Compound & System & Theory & Remark & Static relative permittivity εr (lowest principal value) & Intermediate principal static dielectric constant & Highest principal value of the static permittivity tensor \\
\hline
coherent rutile TiO₂/GeO₂ multilayer with periodic (001) stacking & 3 and 3 cation planes in turn, stress-free, space group Amm2, the ideal rutile cell's axes a ≤ b, single domain at 0 K and fixed strain & r2SCAN+rVV10 with PBEsol's Born charges and ε∞ & this method missed its lab check; the cell is polar, so this may be a frozen ferroelectric's response; undoped rutile TiO2 comes out much too soft & 25.4 & 47.1 & 51.1 \\
perovskite SrTiO₃ with 1 Ti replaced by C in a supercell of 4 formula units & stress-free, space group P1, pseudocubic axes a ≤ b ≤ c, single domain at 0 K and fixed strain & r2SCAN+rVV10 with PBEsol's Born charges and ε∞ & this method missed its lab check; the cell is polar, so this may be a frozen ferroelectric's response; omits the quantum motion that keeps real SrTiO3 non-polar & 32.7 & 51.5 & 72.8 \\
(Al, F) co-doped rutile TiO₂ with 1 Al replacing Ti and 1 F replacing O in 8 formula units & most stable configuration found, (101)-oriented film coherently strained on MoO₂, P1 symmetry, axes of the ideal rutile cell, monodomain, 0 K, fixed strain & DFT-PBEsol & the same calculation in r2SCAN+rVV10 missed its lab check; functionals disagree on how polar it is; for one orientation of the dopants; the cell is polar, so this may be a frozen ferroelectric's response; undoped rutile TiO2 comes out much too soft & 38.1 & 113 & 196 \\
coherent rutile TiO₂/SnO₂ multilayer with periodic (100) stacking & 1 and 3 cation planes in turn, stress-free, space group P2, the ideal rutile cell's axes, single domain at 0 K and fixed strain & DFT-PBEsol & the same calculation in r2SCAN+rVV10 missed its lab check; undoped rutile TiO2 comes out much too soft & 15.6 & 17.8 & 18.6 \\
Ge-alloyed anatase TiO₂ with 2 Ge on the Ti sublattice per 8 formula units & single SQS cell of C2/m symmetry, stress-free lattice, ideal anatase axes chosen so that a ≤ b, single domain, mechanically clamped response at 0 K & r2SCAN+rVV10 with PBEsol's Born charges and ε∞ & this method missed its lab check & 21.4 & 33.2 & 35.9 \\
TiO₂ in the rutile structure with Ga on 2 of the Ti sites and 1 O site left vacant in 8 formula units & lowest-energy configuration found, (110) film under +2% biaxial strain, space group P1, ideal rutile axes with a ≤ b, single domain, constant strain, 0 K & r2SCAN+rVV10 with PBEsol's Born charges and ε∞ & this method missed its lab check; for one orientation of the dopants; the cell is polar, so this may be a frozen ferroelectric's response; undoped rutile TiO2 comes out much too soft & 40.0 & 56.4 & 72.7 \\
rutile TiO2 with 1 Bi for Ti and 1 interstitial H in 8 formula units & lowest arrangement found, stress-free, space group P1, the ideal rutile cell's axes a ≤ b, single domain at 0 K and fixed strain & DFT (LDA) & the same calculation in r2SCAN+rVV10 missed its lab check; the cell is polar, so this may be a frozen ferroelectric's response; undoped rutile TiO2 comes out much too soft & 31.7 & 70.1 & 79.9 \\
TiO₂ in the rutile structure with In on 2 of the Ti sites and 1 O site left vacant in 8 formula units & clamped single-domain crystal at 0 K, lowest-energy atomic arrangement found, optimized at zero stress, space group Imm2, referred to ideal rutile axes a ≤ b & r2SCAN+rVV10 with PBEsol's Born charges and ε∞ & this method missed its lab check; undoped rutile TiO2 comes out much too soft & 15.2 & 32.8 & 53.9 \\
rutile TiO₂ supercell (8 formula units) containing 2 interstitial Li plus 2 Al substituting for Ti & lowest-energy configuration found, relaxed to zero stress, space group C2, ideal rutile axes with a ≤ b, single domain at 0 K and constant strain & r2SCAN+rVV10 with PBEsol's Born charges and ε∞ & this method missed its lab check; undoped rutile TiO2 comes out much too soft & 22.0 & 37.5 & 53.8 \\
TiO₂ in the rutile structure with Ga on 2 of the Ti sites and 1 O site left vacant in 16 formula units & minimum-energy arrangement among those tried, cell and ions relaxed to zero stress, Cm, a ≤ b along the undistorted rutile axes, single-domain state, fixed cell, 0 K & DFT-PBEsol & the same calculation in r2SCAN+rVV10 missed its lab check; functionals disagree on how polar it is; the cell is polar, so this may be a frozen ferroelectric's response; undoped rutile TiO2 comes out much too soft & 99.2 & 145 & 306 \\
perovskite SrHfO3 with 1 Sc for Hf and 1 interstitial H in 8 formula units & lowest arrangement found, stress-free, space group P1, pseudocubic axes a ≤ b ≤ c, single domain at 0 K and fixed strain & r2SCAN+rVV10 with PBEsol's Born charges and ε∞ & this method missed its lab check & 23.2 & 26.7 & 28.7 \\
TiO₂ in the rutile structure with B on 2 of the Ti sites and 1 O site left vacant in 8 formula units & lowest-energy configuration found, relaxed to zero stress, space group P1, ideal rutile axes with a ≤ b, single domain at 0 K and constant strain & DFT (LDA) & the same calculation in r2SCAN+rVV10 missed its lab check; the rutile cell is probably only metastable; the cell is polar, so this may be a frozen ferroelectric's response; undoped rutile TiO2 comes out much too soft & 27.7 & 32.2 & 39.6 \\
perovskite BaTiO₃ with 1 Ti replaced by Zr in a supercell of 8 formula units & single-domain R3m phase at 0 K, strain fixed at the stress-free geometry, pseudocubic a ≤ b ≤ c & DFT (LDA) & the same calculation in r2SCAN+rVV10 missed its lab check; the cell is polar, so this may be a frozen ferroelectric's response & 39.4 & 64.0 & 64.0 \\
perovskite SrZrO3 & (111) film at +2% biaxial strain, space group P21/c, pseudocubic axes a ≤ b ≤ c, single domain at 0 K and fixed strain & DFT-PBEsol & not checked against measurements & 37.4 & 42.8 & 50.1 \\
Ruddlesden-Popper-type Sr₄Ti₃O₁₀ & (001) film at +1% biaxial strain, space group Fmm2, the ideal Ruddlesden-Popper cell's axes a ≤ b, single domain at 0 K and fixed strain & r2SCAN+rVV10 with PBEsol's Born charges and ε∞ & this method missed its lab check; functionals disagree on whether it's polar; the cell is polar, so this may be a frozen ferroelectric's response & 33.6 & 244 & 449 \\
perovskite SrTiO3 with 1 Mg for Ti and 1 O vacancy in 4 formula units & lowest arrangement found, stress-free, space group Pm, pseudocubic axes a ≤ b ≤ c, single domain at 0 K and fixed strain & DFT (LDA) & the same calculation in r2SCAN+rVV10 missed its lab check; a very soft mode makes the permittivity uncertain along one axis; the cell is polar, so this may be a frozen ferroelectric's response; omits the quantum motion that keeps real SrTiO3 non-polar & 56.2 & 68.9 & 156 \\
perovskite-phase SrSnO₃ & SG Pnma, relaxed to σij = 0, pseudocubic a ≤ b ≤ c, one domain, 0 K, fixed strain & DFT-PBEsol & - & 15.8 & 17.5 & 18.0 \\
rutile TiO2 with 2 Al for Ti and 1 O vacancy in 16 formula units & lowest arrangement found, (101) film strained 50% of the way to the lattice of SnO2, space group P1, the ideal rutile cell's axes, single domain at 0 K and fixed strain & r2SCAN+rVV10 with PBEsol's Born charges and ε∞ & this method missed its lab check; the rutile cell can't hold a distortion that may lower it; for one orientation of the dopants; the cell is polar, so this may be a frozen ferroelectric's response; undoped rutile TiO2 comes out much too soft & 64.0 & 84.8 & 166 \\
perovskite CaTiO3 with 1 Hf for Ti in 8 formula units & stress-free, space group P1, pseudocubic axes a ≤ b ≤ c, single domain at 0 K and fixed strain & DFT (LDA) & the same calculation in r2SCAN+rVV10 missed its lab check; functionals disagree on how polar it is; the cell is polar, so this may be a frozen ferroelectric's response; r2SCAN+rVV10 overestimates undoped CaTiO3's permittivity & 167 & 196 & 267 \\
rutile TiO2 with 1 Sr for Ti and 2 F for O in 8 formula units & lowest arrangement found, stress-free, space group Imm2, the ideal rutile cell's axes a ≤ b, single domain at 0 K and fixed strain & DFT-PBEsol & the same calculation in r2SCAN+rVV10 missed its lab check; undoped rutile TiO2 comes out much too soft & 13.2 & 32.5 & 60.9 \\
P/N co-substituted anatase TiO₂ with 1 P on the Ti sublattice and 1 N on the O sublattice per 8 f.u. & lowest-energy configuration in the search, zero-stress geometry, symmetry P1, a ≤ b along the parent anatase axes, single-domain crystal at constant strain, 0 K & r2SCAN+rVV10 with PBEsol's Born charges and ε∞ & this method missed its lab check; the cell is polar, so this may be a frozen ferroelectric's response & 21.5 & 45.0 & 54.1 \\
rutile TiO2 with 2 Ga for Ti and 1 W for Ti in 8 formula units & lowest arrangement found, stress-free, space group C2, the ideal rutile cell's axes a ≤ b, single domain at 0 K and fixed strain & r2SCAN+rVV10 with PBEsol's Born charges and ε∞ & this method missed its lab check; functionals disagree over twofold along one direction; functionals disagree on whether it's polar; the cell is polar, so this may be a frozen ferroelectric's response; undoped rutile TiO2 comes out much too soft & 54.4 & 63.6 & 269 \\
perovskite CaTiO3 with 1 Y for Ti and 1 F for O in 8 formula units & lowest arrangement found, stress-free, space group P1, pseudocubic axes a ≤ b ≤ c, single domain at 0 K and fixed strain & DFT-PBEsol & the same calculation in r2SCAN+rVV10 missed its lab check; the cell is polar, so this may be a frozen ferroelectric's response; r2SCAN+rVV10 overestimates undoped CaTiO3's permittivity & 67.9 & 85.9 & 88.7 \\
perovskite CaTiO₃ with 3 Ti replaced by Hf in a supercell of 8 formula units & monodomain at 0 K and constant strain, one unstressed quasi-random configuration, SG P1, pseudocubic lattice parameters a ≤ b ≤ c & DFT-PBEsol & the same calculation in r2SCAN+rVV10 missed its lab check; the cell is polar, so this may be a frozen ferroelectric's response; r2SCAN+rVV10 overestimates undoped CaTiO3's permittivity & 44.1 & 69.6 & 79.3 \\